Simulation summary

formula & case & functional & remark & result \\
\hline
amorphous In-Ga-Zn oxide (In:Ga:Zn = 3:1:2) & O atom (bonded to 3 In and 1 Zn; 2.97 Å from the defect) at an O vacancy holding one H (charge +1; as H on metal; the missing O was bonded to 3 In and 1 Zn; nearest metals Zn at 1.8 Å, In at 2.1 Å, In at 2.5 Å, In at 2.6 Å and Zn at 3.6 Å) & HSE06 on r2SCAN geometries & such values missed their lab check; a learned potential made the glass & electric quadrupole coupling constant C_Q of the O-17 nucleus 1.72 MHz \\
otherwise chlorine-terminated Si(001)-2×1 surface & reaction SiHCl3(g) → SiCl3* + H* (dissociative adsorption) at the two atoms of one dimer (bare Si and bare Si), in-plane supercell area of 2.36 nm² & r2SCAN+rVV10 & - & Si-Si distance at the transition state (a bond that the reaction forms) 2.97 Å; saddle-point distance R(H···Si) of the bond formed in the reaction 1.62 Å; TS bond length of the scissile Si-H bond 1.67 Å \\